Calculated properties

With HSE06, we obtain for PtAsS in P213 a DOS near E_F (about ±0.4 eV) of 0.394 states/eV per atom.

Calculations on Au8Ag2InGa in P2/m with SOGGA11 yield a DOS near E_F (about ±0.4 eV) of 0.294 states/eV per atom.

Calculations on TaTiPt₁₀ in Pmmm, No. 47 with LDA yield a DOS near E_F (about ±0.4 eV) of 0.749 states/eV per atom.

Calculations on Fe₈Co₃Pt₂Ni₃ in Amm2, No. 38 (+1.6% biaxial strain parallel to (100)) with r2SCAN yield a DOS near E_F (about ±0.4 eV) of 0.748 states/eV per atom, a spin polarization near E_F of -63.14 % and a largest single-site spin moment (m_max) of 3.040 μB.

Calculations on Sc₅HfN₅ in C2/m, No. 12 with WC yield a DOS near E_F (about ±0.4 eV) of 0.287 states/eV per atom.

With r2SCAN, we obtain for Co₂Al₅ in P6₃/mmc, No. 194 (+0.8% biaxial strain parallel to (11-20)) a DOS near E_F (about ±0.4 eV) of 0.257 states/eV per atom, a ΔE vs. the undeformed cell of 1.497 meV per atom and an average in-plane stress (tensile positive) of 2.228 GPa.

Calculations on Al3Sb2As in Cmcm with HSE06 yield a DOS near E_F (about ±0.4 eV) of 0.248 states/eV per atom.

Calculations on W₄ReMo₃Sn₄ in Amm2, No. 38 (+1.5% biaxial strain parallel to (100)) with LDA yield a DOS near E_F (about ±0.4 eV) of 0.448 states/eV per atom.